First-principles data

Q: What does rev-vdW-DF2 give for I4 La1 (No. 2)?
A: The step in the vacuum level across a free layer is 0.00 eV and the electron affinity of a free layer is 4.779 eV.

Q: What does rev-vdW-DF2 give for Ge1 Hf1 Te4 (No. 36)?
A: The step in the vacuum level across a free layer is 0.00 eV and the electron affinity of a free layer is 4.167 eV.